crystal; space group; functional; remark; formation energy [eV/atom]
V2CSb; P63/mmc; mBEEF; -; -0.34
Cd4HgS4Se; No. 160; GGA-PBEsol; -; -0.53
MgYAlPb2; P3m1; HSE; -; -0.26
MgZn2CdTe2Se2; Pm; r²SCAN; -; -0.80
InSnSb2; Cmmm; r²SCAN; -; 0.03
HfZr2PtS8; No. 12; SevenNet-0 (machine-learned potential); -; -1.15
ordered Ba0.5Ca0.5N6; No. 6; r²SCAN; doubtful; -0.18
Ca2GaIO6; R3; SevenNet-0 (machine-learned potential); -; -1.86
Hg4STeSe2; No. 8; r²SCAN; -; -0.21
Li2TlRhO4; No. 10; GGA-PBEsol; -; -1.20
AgIn5; No. 189; r²SCAN; -; 0.06
K2MgC2O6; R-3m; GGA-PBEsol; -; -1.99